First-principles data

Compound; Symmetry; System; Theory; Density of states within about 0.2 eV of the Fermi level [states/eV per atom]; Energy relative to the unstrained cell [meV/atom]; Uniaxial stress, positive in tension [GPa]
IrCu6; R-3m; ε_[0001] = -1%, uniaxial; DFT (PBEsol); 0.415; 1.269; -3.097